{"formula": "zinc yttrium selenide (ZnY2Se4)", "sg": "I-42m, #121", "xc": "DFT (PBE)", "electron effective mass [m_e]": 0.73}
{"formula": "K2TeOF4", "sg": "Cmcm, #63", "case": "at 4.5 GPa", "xc": "DFT (PBEsol)", "electron effective mass [m_e]": 2.08}
{"formula": "cesium indium selenide (CsInSe3)", "sg": "P21/c, #14", "xc": "DFT (PBE)", "electron effective mass [m_e]": 0.46}
{"formula": "GaSbSe3", "case": "sheet", "xc": "optB86b-vdW", "electron effective mass [m_e]": 0.33}
{"formula": "cadmium manganese telluride (Cd3MnTe4)", "sg": "Pmm2, #25", "case": "+3% biaxial strain in the (001) plane", "xc": "DFT (r2SCAN)", "electron effective mass [m_e]": 0.14}
{"formula": "ilmenite cadmium metastannate", "xc": "DFT (PBEsol)", "electron effective mass [m_e]": 0.16}
{"formula": "indium gallium aluminum phosphide (In2GaAl2P5)", "sg": "Cm, #8", "case": "+0.75% biaxial strain in the (100) plane", "xc": "DFT (PBEsol)", "remark": "doubtful", "electron effective mass [m_e]": 0.40}
{"formula": "NaLuTi2O6", "sg": "Amm2", "xc": "r2SCAN+rVV10", "electron effective mass [m_e]": 1.87}
{"formula": "Ca2HfGeO6", "sg": "P4/mmm, #123", "xc": "DFT (PBE)", "electron effective mass [m_e]": 0.33}
{"formula": "cubic perovskite rubidium trifluorozincate", "case": "+1.5% biaxial strain in the (111) plane, other dimensions held", "xc": "WC+SOC", "electron effective mass [m_e]": 0.41}
{"formula": "Sc4AlBN6", "sg": "P3m1, #156", "case": "on the lattice of Ga4AlBN6", "xc": "DFT (r2SCAN)", "remark": "doubtful", "electron effective mass [m_e]": 1.16}
{"formula": "B5P3AsSb", "sg": "R3m", "xc": "DFT (r2SCAN)", "remark": "doubtful: the gap is so narrow that the bands may be inverted", "electron effective mass [m_e]": 0.33}